DFT results

Task: estimate the r2SCAN+rVV10 result for the reaction O-AlMe(OiPr)* + H → O-AlMe* + iPrOH (ligand's removal by a hydrogen atom; following O-H* + AlMe2(OiPr) → O-AlMe(OiPr)* + CH4; the grafted Al is bonded to one O and one OH of the surface) on hydroxylated α-cristobalite SiO2(101) with 4.9 single silanols per nm² (surface cell area 1.63 nm²) (remark: not checked against measurements).
Answer: activation barrier from the adsorbed state 0.86 eV, apparent activation energy (TS relative to the separated reactants) 0.77 eV, reverse barrier from the adsorbed products 0.46 eV and overall reaction barrier, maximum energy rise from any state to a subsequent state, including product desorption 1.08 eV

Q: What does PBEsol give for the band of the wag of BH2 bonded to two Ge (one mode per cell) at the reacting site after the step BH3(g) + H* → BH2* + H2(g) (at a surface Ge atom next to Ge) on H-passivated Si(001)-2×1 (2.4 nm² supercell) (remark: not checked against measurements; the product may have lower forms; rough, from few k-points)?
A: The IR intensity per cell summed over both in-plane directions is 37 km/mol.

Q: What does r2SCAN+rVV10//rev-vdW-DF2 give for CH2(ads) on Si-terminated TiSi2(111), C54 phase (remark: the same calculation in rev-vdW-DF2 missed its lab check)?
A: The formation energy w.r.t. CH4(g) + H2(g) is 0.96 eV.

Task: estimate the r2SCAN+rVV10 result for wurtzite Al0.75Sc0.25N alloyed with Lu at 12.5% of the cation sites (relaxed lattice parameters and positions (zero stress), one Al30Sc12Lu6N48 SQS, no configurational averaging).
Answer: effective coordination number of Al 4.0, average bond length of Al 1.910 Å, effective coordination number of Lu 4.1, average bond length of Lu 2.162 Å, effective coordination number of Sc 4.0 and average bond length of Sc 2.089 Å

Q: What does RPBE//rev-vdW-DF2 give for the surface reaction CH3CNC(CH3)NC(CH2)CH2* → CH2C(CH2)NC(CH3)NCCH2* + H* on the Ni-terminated δ-Ni2Si(100) surface (axes b < a < c) (remark: not checked against measurements)?
A: The energy change of the surface reaction, each species adsorbed on its own is 0.36 eV.

Task: estimate the r²SCAN result for a regular Si-Si bond near the interface of SiO2 on Si0.5Ge0.5(001) strained to Si (1.6 Å into the Si0.5Ge0.5 from interface 1, total charge 0, reaction: among the atoms of Si-Si + H2O, a step that breaks Si-Si and O-H and forms Si-O, Si-H and Si-O) (remark: one path at one site in one model; not checked against measurements).
Answer: ΔE = E_final − E_initial 0.28 eV

Q: What does PBEsol give for wurtzite Ga0.75Sc0.25N alloyed with In at 16.7% of the cation sites (cell relaxed to zero stress, single Ga28Sc12In8N48 SQS, all units switched together via the layered hexagonal phase) (remark: not checked against measurements)?
A: The ferroelectric switching barrier is 227.6 meV per formula unit, the total energy change on polarization reversal with the dopant configuration frozen is 1.2 meV per formula unit and the c-axis spontaneous polarization, half the polarization change on switching is 117.7 μC/cm².

Q: What does r²SCAN give for wurtzite-phase ZnO with an uncompensated oxygen vacancy concentration of 2.08% of O sites (Zn48O47 periodic cell, no epitaxial constraint, relaxed lattice, free of domain walls) (remark: not checked against measurements)?
A: The e33 is 1.20 C/m2, the e31 is -0.60 C/m2, the e15 is -0.46 C/m2 and the piezoelectric stress constant e31,f of a clamped thin film is -1.20 C/m2.

Q: What does LDA give for layered hexagonal Al0.67Sc0.33N doped with 16.7 cat% In, held flat (relaxed lattice parameters and positions (zero stress), one Al24Sc16In8N48 SQS, no configurational averaging) (remark: not checked against measurements)?
A: The a lattice parameter is 3.475 Å and the c-axis lattice constant is 4.367 Å.

Q: What does rev-vdW-DF2 give for isolated Zn atom on defective free-standing ML 1H-NbS2 (one V_S, upper S sublayer) (TS for passing through the sheet)?
A: The energy cost of deforming the sheet is 2.81 eV.

Q: What does PBEsol give for the band of the bend of OH bonded to two Hf (the 2nd highest in wavenumber of 5 such; 2 modes per cell) at the reacting site after the step O-H* + HfI4 → O-HfI3* + HI on hydroxylated monoclinic HfO2(-111) with terminal and bridging OH densities of 2.3 and 2.3 nm⁻² respectively (1.3 nm² supercell) (remark: not checked against measurements; the product may have lower forms; rough, from few k-points)?
A: The IR intensity per cell summed over both in-plane directions is 620 km/mol.

Q: What does HSE06 on r2SCAN+rVV10 geometries give for HfO2:La,Sc (Pbcn, cation fractions 3.12% La and 3.12% Sc, compensating V_O on 1.56% of O sites) (relaxed lattice parameters and positions (zero stress), one Hf30LaScO63 SQS, no configurational averaging) (remark: not checked against measurements)?
A: The computed VBM–CBM gap (counting any defect levels) is 5.2 eV.

Task: estimate the TASK on r2SCAN geometries result for carbon-doped SiGe (F-43m) with a dopant concentration of 2.2×10²⁰ atoms/cm³ (0.926% of the silicon replaced) (ordered alloy, periodic dopants in charge state q = 0, undoped lattice parameters from r2SCAN, w/o SOC) (remark: not checked against measurements).
Answer: valence-band shift ΔE_v relative to the undoped crystal, aligned at the host cores -0.002 eV, valence-band-edge spectral weight after doping 99 %, fraction of the valence band edge state on carbon 0.4 %, conduction-band shift ΔE_c relative to the undoped crystal, aligned at the host cores 0.000 eV, unfolded spectral weight of the conduction band minimum 98 % and C character of the CBM 0.6 %

Q: What does HSE06-D3(BJ)//r2SCAN+rVV10 give for the reaction O-H* + Ru(cymene)(chd) → O-Ru(chd)(cymene·H)* (Ru(cymene)(chd) = (1,3-cyclohexadiene)(p-cymene)ruthenium) on Cu2O(100) with 5.6×10¹⁴ cm⁻² bridging OH (copper native oxide model) (1.43 nm² surface unit cell) (remark: r2SCAN+rVV10 missed its lab check on barriers; a lower path may exist)?
A: The apparent barrier (transition state vs. separated reactants) is 0.80 eV.

Task: estimate the B2GP-PLYP-D3(BJ)//ωB97X-D3(BJ) result for the reaction CF2ClBr(g) + e⁻ → CFClBr(g) + F⁻(g) (remark: not checked against measurements).
Answer: reaction threshold energy from thermochemistry at 0 K 1.40 eV

Task: estimate the HSE06 result for an O atom (bonded to 2 Si at 1.61 to 1.69 Å with an angle of 134°; 3.5 Å from the defect's centre; 0.9 Å into the amorphous SiO2 from the Si/SiO2 interface at the channel's lower face) at a Si dangling bond (backed by three Si) (charge -1; 0.4 Å into the Si from the Si/SiO2 interface at the channel's lower face) in a stack of La-doped HfO2/SiO2 gate stack on Si(001) (remark: one small model of the interface).
Answer: ground-state IAO charge of O -0.91 e